With PET-OMAD-S (machine-learned potential), we obtain for the W-Mo-Ru-Rh compound WMoRu4Rh2 [Amm2] a shear modulus (Hill average) of 152.8 GPa, a Young's modulus (Hill average) of 390.9 GPa, a Poisson's ratio (Hill average) of 0.279, a longitudinal speed of sound in a polycrystal of 6.103 km/s, a transverse speed of sound in a polycrystal of 3.377 km/s and an elastic Debye temperature of 467.2 K. Calculations on BaIn2Te3Se [C2] with r2SCAN yield a formation energy of -1.0 eV per atom. Calculations on indium aluminum sulfide (InAlS3) [R3m] (+0.75% biaxial strain parallel to (0001)) with r2SCAN+D3(BJ) yield an energy relative to the unstrained cell of 1.078 meV/atom and a mean in-plane stress, positive in tension of 1.090 GPa. Calculations on rubidium lithium magnesium oxide (RbLiMg3O4) [Cm] with HSE06 yield a lowest optical phonon at the zone centre (negative if imaginary) of 98.98 cm⁻¹.